Calculated properties

1. MoO2Br2 on the (110) surface of molybdenum precovered with 6.2 oxygen atoms per nm², A = 1.12 nm²: r2SCAN+rVV10//rev-vdW-DF2 (remark: the same calculation in rev-vdW-DF2 missed its lab check on clean surfaces; the layer rearranges into a higher form than its reference, and a lower one may exist; it may split as it lands) adsorption energy E_ads (negative = bound) -4.80 eV, coverage-induced change in adsorption energy from the clean surface (positive if weaker) 1.24 eV
2. AlN(10-10), with one OH on each top Al and one H on each top N, after replacing 4.3 OH per nm² by F, cell area 0.93 nm²: HSE06//r2SCAN+rVV10 (remark: the starting surface has a lower form) shift of the vacuum level from the unmodified surface, relative to the potential deep in the slab 1.03 eV
3. wurtzite gallium(III) nitride (space group No. 186), N-H pair (N_{i}–H_{i}), q = +1, point group C1: r²SCAN d(H···N) from the defect H to the closest acceptor it faces 2.072 Å, N-H bond distance at the defect site 1.032 Å, net μ_spin 1 μ_B
4. CH3CH2CH2CH2* dissociation to CH3CH2CHCH2* + H* at the (0001) surface of ruthenium: rev-vdW-DF2 (remark: not checked against measurements) reaction energy E_rxn, non-interacting separate adsorbates -0.54 eV
5. TiO2:Nd,H (rutile, 1 Nd_Ti + 1 H_i in 8 f.u.), lowest-energy configuration found, relaxed to zero stress, space group P1, parent rutile axes with a ≤ b: PBEsol on r2SCAN+rVV10 geometries (remark: this method missed its lab check; the rutile cell is partly reconstructed) aa component of the electronic dielectric tensor 5.93, bb component of the electronic dielectric tensor 5.89, clamped-ion dielectric constant in the c direction 6.72
6. normal-density amorphous SiO2 prepared by bond switching with a single Ca interstitial, charge state 0, averaged over the lowest-energy site in each cell: DD-PBE0 on r2SCAN geometries (remark: not checked against measurements; the glass is a bond-switching model) E_sol vs. isolated Ca atom -2.05 eV
7. the first intermediate in the aqueous cleavage of the Si-N bond of Si(NH2)2F-NHSiH3 (a cluster model of silicon nitride) by water, no further explicit waters, etchant at 1 mol/L, associative path; at this point: adduct: ωB97M-V/SMD//B3LYP-D4 Wiberg bond index (WBI) for the Si-N bond to the departing group 0.73, charge of the central Si in Knizia's intrinsic atomic orbital scheme 1.81 e, IAO charge on the leaving N -1.20 e, Si-O Wiberg bond order (new bond) 0.68
8. H2 on the chlorinated monoclinic HfO2(-111) slab, terminal Cl at 2.3 nm⁻² and bridging Cl at 6.9 nm⁻², adsorbed as the whole molecule, 0.76 per square nanometre: r2SCAN+rVV10 (remark: not checked against measurements) adsorption energy (negative if bound) -0.06 eV
9. aqueous-phase complexation of [MoF4(H2O)2]⁻ with F⁻ yielding [MoF5(H2O)]²⁻ and H2O: PBE0-D3(BJ)/SMD//B3LYP-D4 with 12 explicit outer waters (remark: the same calculation in ωB97M-V/SMD missed its lab check; the method's mean absolute error on like measurements is 2.2 log units) lg K for complex formation at 25 °C -2.6
10. alpha-Al2O3 (space group R-3c), interstitial Co, net spin 2 μB at charge +3 and 3 μB at charge +2, in a metastable form at charge +3: HISS (remark: a lower electronic state was found; such values missed their lab check) energy released on relaxing charge state +3 from the equilibrium geometry of charge state +2 to its own 1.46 eV, Huang-Rhys parameter for charge state +3, from the relaxed geometry of charge state +2 18, accepting-mode phonon energy ħΩ for charge state +3, along the +3/+2 configuration coordinate 75 meV, energy released on relaxing charge state +2 from the equilibrium geometry of charge state +3 to its own 1.61 eV, Huang-Rhys parameter for charge state +2, from the relaxed geometry of charge state +3 20, accepting-mode phonon energy ħΩ for charge state +2, along the +3/+2 configuration coordinate 76 meV
11. fcc-Al(111) with post-deposition-annealed C, 8.1 atoms/nm² placed at random, ensemble average over 2 supercells, each 111 Å² in surface area: PBEsol + Boltzmann transport (remark: the same calculation in r2SCAN missed its lab check) surface diffuseness 1 − p (0 = fully specular) 0.924, excess resistivity × film thickness per surface, thick-film limit 8.25 μΩ cm nm
12. NH3 on the (111) surface of rhodium precovered with 6.0 chlorine atoms per nm², A = 1.01 nm²: rev-vdW-DF2 q_Bader(ads) 0.22 e, work function change upon adsorption, ΔΦ -0.45 eV, highest harmonic vibrational frequency of the adsorbate 3391 cm-1